Computed values

Q: What does DFT-r2SCAN give for orthorhombic ordered ZnGa0.5Al2.5 [Cmcm]?
A: The interband part of Im ε(ω) at a photon energy of 3 eV is 11 and the interband part of Im ε(ω) at a photon energy of 5 eV is 2.0.